{"compound": "SrGaBi", "space_group": "Pnma", "system": "Ga_{Bi}×, periodic cell with 24 atoms", "method": "HSE", "DOS within ~0.4 eV of EF [states/eV per atom]": 0.211}
{"compound": "YNi4ZnSn2", "space_group": "R-3m", "system": "(11-20) face, 6.3 Å thick film", "method": "LDA", "remark": "doubtful", "DOS within ~0.2 eV of EF [states/eV per atom]": 0.612}
{"compound": "MgZr3N", "space_group": "Cmcm", "system": "Ti substituting for Zr (15-fold site), 1 in 18", "method": "GGA-PBEsol", "DOS within ~0.4 eV of EF [states/eV per atom]": 0.668}
{"compound": "MnFe3Co", "space_group": "Imm2", "system": "(010) face, 3.5 Å thick film", "method": "HSEsol", "remark": "doubtful: the result may owe much to the strain of another method's geometry", "magnetic moment [μB/atom]": 3.02}